compound	symmetry	case	theory	remark	result
amorphous In-Zn oxide (In:Zn = 5:1)	-	In atom (bonded to 6 O; 4.00 Å from the defect) at interstitial H (charge -1; as a hydroxyl; nearest metals In at 2.4 Å, In at 2.7 Å, In at 2.7 Å, In at 2.7 Å and In at 2.8 Å)	LAK on r2SCAN geometries	such values missed their lab check, which had only other elements; a learned potential made the glass; it may ionize in a larger cell; metals trap two of the electrons, and in HSE06 such forms are almost never as stable as charge +1	C_Q(¹¹⁵In) -195 MHz
amorphous Ta2O5 surface bearing 4.7 OH groups per nm²	-	trichloro(cyclopentadienyl)hafnium adsorbed, simulation cell cross-section 1.27 nm²	optB88-vdW//r2SCAN+rVV10	not checked against measurements; includes a surface proton's move; one patch of a glass that a learned potential made; the slab has a lower form	molecular adsorption energy (negative if bound) -2.02 eV
Si2N2O	Cmc21	Ti on Si's site, charge -1, spin 1/2, about C1 symmetry, nucleus: Si with 1 O at 1.63 Å and 3 N at 1.67 to 1.74 Å, 3.23 Å from the atom with the most spin	r2SCAN on HSE06 geometries	-	atomic spin population (Voronoi partitioning) 0.008 electrons
4H-SiC	-	Ni substitutional on Si (Ni_Si), 4H polytype, charge -1, spin 3/2, on the hexagonal site of Si, about C3v symmetry, nucleus: Si with 4 C at 1.88 to 1.89 Å, 6.17 Å from the atom with the most spin, mean of 3 alike	r2SCAN on HSE06 geometries	-	atomic spin population (Voronoi partitioning) 0.003 electrons
one HF molecule on free-standing monolayer h-BN with a triangular nine-atom hole (six B and three N) whose 9 rim atoms each carry one H	-	-	HSE06-D3(BJ) on r2SCAN+rVV10 geometries	r2SCAN+rVV10 missed its lab check on the few such cases measured; a lower path may be missing; partly strain, at r2SCAN+rVV10's lattice constant	barrier to pass through the sheet from its deepest physisorption well 0.38 eV; height of the highest peak of the crossing energy profile above the well within the opening 0.38 eV
CH3CO* dissociation to CH3C* + O* at the (10-11) surface of ruthenium	-	-	harmonic transition-state theory on r2SCAN+rVV10//rev-vdW-DF2	the same calculation in rev-vdW-DF2 missed its lab check on barriers	log10 of the forward rate coefficient in s⁻¹ at 200 °C 7.3; log10 of the forward rate coefficient in s⁻¹ at 300 °C 8.3; log10 of the forward rate coefficient in s⁻¹ at 400 °C 9.0; log10 of the reverse rate coefficient in s⁻¹ per surface site at 300 °C, for unit coverages of the reacting species -3.6
amorphous SiOₓ with x = 1.5 (modelled as Si44O66)	-	reaction Si-Si + HF → Si-F + H-Si of one molecule with one Si-Si bond, at one 2.32 Å bond picked as typical, with the attacked Si bonded to 3 O and 1 Si, and the leaving Si to 2 O and 2 Si at angles of 97°, 109° and 130° to the bond, at the transition state	r2SCAN+rVV10	the glass is a bond-switching model; other bonds change too; the highest of 2 saddles; leaves out any barrier to the bond's final parting; a higher saddle may lie on the way	imaginary normal-mode frequency with the remainder of the glass matrix immobilized 534 cm^-1; distance d between the Si at the site of attack and the leaving Si 2.29 Å; d(Si–F) between the attacked atom and the F from the molecule 2.88 Å; distance of the transferred hydrogen atom from the molecule's fluorine atom 1.43 Å; leaving Si–transferred H separation 1.67 Å
Hf(MeCp)2Me(OMe) adsorbed on Si(100)-(2×1), with one Cl on each dimer atom	-	coverage 0.42 per nm², reacted: split into HfC13H17OCl (with Cl from the surface, unbound) and CH3 (on Si), 1 Hf-C bond opened	HSE06-D3//r2SCAN+rVV10	not checked against measurements; other products may be lower	adsorption energy with surface reaction, referenced to the gas-phase molecule (exothermic negative) -1.96 eV
amorphous InGaZnO4 of low density (5.24 g/cm³)	-	O atom (bonded to 3 In and 1 Zn at 2.05 to 2.33 Å), defect-free, quenched sample 6	LAK on r2SCAN geometries	such values missed their lab check; a learned potential made the glass; the sign means little, as η is near 1	nuclear quadrupole coupling constant C_Q of ¹⁷O 2.29 MHz
layer of Nb adatoms on the Si-terminated (10-12) surface of NbSi2	-	cell cross-section 1.53 nm^2	RPBE//rev-vdW-DF2	not checked against measurements; the surface itself rearranges; lies above a mixture of thinner and denser layers in rev-vdW-DF2	average formation energy per adsorbate with respect to solid Nb, 2.6 adsorbates/nm² 0.14 eV
monoclinic Hf0.5Zr0.5O2 (P21/c) with uncompensated O vacancies on 1.56% of O sites	-	lattice-matched to the polar phase's (001) plane under +2% biaxial strain, own minimum-energy orientation, cation disorder from a single Hf16Zr16O63 SQS	r2SCAN+rVV10	-	ECN of Hf 6.7; average bond distance of Hf to its bonded neighbors 2.126 Å; ECN of Zr 6.4; average bond distance of Zr to its bonded neighbors 2.134 Å; ECN of O 3.4; average bond distance of O to its bonded neighbors 2.132 Å
cation-codoped polar orthorhombic ZrO2 containing Lu (3.12% of cation sites) and Nb (3.12% of cation sites)	-	zero stress, single Zr30LuNbO64 SQS, lowest-energy unconstrained switching path found, 32 f.u. reversed	DFT-r2SCAN	not checked against measurements	polarization reversal barrier 34.3 meV per formula unit
H⁻ + BH(NH3)⁺ ion-pair channel of gas-phase BH2(NH3) under electron impact	-	-	CCSD(T)//ωB97X-D3(BJ)	not checked against measurements	thermodynamic threshold (T = 0 K) 9.62 eV
AlRh	Pm-3m	V substituting for Rh at the (110) antiphase boundary, 1/2[1-11] translation, with the structure then moved off ideal parallel to the fault plane	PBEsol on r2SCAN geometries	not checked against measurements	segregation energy at the site closest to the fault plane (negative = bound) -0.048 eV
gas-phase dissociative ionization e⁻ + Hguan → guan⁺ (rearranged) + H + 2 e⁻	-	parent molecule: N,N'-diisopropyl-N'',N''-dimethylguanidine, guan: the neutral radical of the N,N'-diisopropyl-2-dimethylamidoguanidinato ligand	ωB97M-V//ωB97X-D3(BJ)	-	thermodynamic threshold (T = 0 K) 9.56 eV
bare RuAl(110) surface	-	surface Ru atom (bonded to 6 Al and 4 Ru, and to 3 C and Ru of the adsorbate; 0.4 Å above the adsorbate-free surface's top heavy atom) beside intact adsorbed Ru(EtCp)2, areal coverage of 1.00 per square nanometer	RPBE ΔSCF on r2SCAN+rVV10 geometries	its lab check passed, but had no case like this; partly dissociated, with a bond stretched by over 18%; at best metastable, as a reacted form is lower	ruthenium 3d5/2 core-electron binding energy shift (ΔCEBE) from the same level in the substrate 0.75 eV
B2 AlNi	Pm-3m	Ge substitutional on Al (Ge_Al)	DFT-PBEsol	not checked against measurements	elastic dipole P, with Pij = P δij (positive for expansion of the host) 0.6 eV
gaseous Co(iPr-amd)2	-	iPr-amd: N,N'-diisopropylacetamidinato	PBE0-D3(BJ)	-	magnitude of the dipole moment 0.09 D; ε_HOMO -5.37 eV; calculated E_gap (HOMO-LUMO) 5.04 eV; vibrational zero-point energy 1279.2 kJ/mol; S° at T = 298 K 772 J/(mol K); harmonic frequency of the strongest IR band 1573 cm^-1
wurtzite AlN with Sb on 33.3% of the cation sites	-	stress-free, one quasi-random Al32Sb16N48 cell, single domain	r2SCAN+rVV10	not checked against measurements; the gap is narrow, which makes responses unsure	e31 0.15 C/m2; e15 -0.04 C/m2; e31,f -0.12 C/m2
Si-Si bond-breaking attack of HF2⁻(aq) on the Si(SiH3)F2-SiH3 cluster model of silicon	-	extra explicit waters: 3, etchant: 1 M, mechanism: associative	ωB97M-V/SMD//B3LYP-D4	this method missed its lab check; the change with temperature is unreliable	free energy of activation ΔG_act (80 °C, max. rise from reactants or any prior minimum) 64.9 kJ/mol; base-10 logarithm of the per-bond Eyring rate in s⁻¹ at 80 °C and an etchant concentration of 1 mol L⁻¹ 3.3
reaction Ti(N(CH3)2)2Cl2* + H* → Ti(N(CH3)2)2Cl* + HCl* on Si-terminated C54-TiSi2(111)	-	-	optB88-vdW//rev-vdW-DF2	the same calculation in rev-vdW-DF2 missed its lab check	reaction barrier referenced to the separately adsorbed reactants 1.92 eV
amorphous Al2O3 on the (001) surface of SnO	-	Sn atom (bonded to 4 O at 2.13 to 2.23 Å and 1 Al at 2.96 Å; 1.9 Å into the SnO from the interface) in a stack	HSE06 on HSE06+D3(BJ) geometries	one small model of the interface	tin partial atomic charge (IAO scheme, ground state) 1.02 e
fluorinated rutile SnO2(110), with 9.3 F per nm²	-	reaction Sn* + 4 F* + Hacac(g) → Sn vacancy + SnF3(acac)(g) + HF(g) at a top Sn atom (originally bonded to 5 O and 1 F), 1.29 nm² cell	ωB97M-V//r2SCAN+rVV10	r2SCAN+rVV10 missed its lab check on which materials etch; sensitive to the slab's thickness	total reaction energy per atom removed 5.47 eV
ferroelectric o-phase (Pca21) Hf0.5Zr0.5O2 (001) layer between two grounded Ti-terminated TiN (111) contacts	-	cation-ordered monodomain film of 8 cation layers, rocksalt TiN electrodes strained to the film lattice, sharp interfaces, P relative to cubic fluorite	PBEsol on r2SCAN+rVV10 geometries	not checked against measurements; the film became distorted at an interface	E⊥ in the film (normal to the film plane, negative if opposing P) -1.5 MV/cm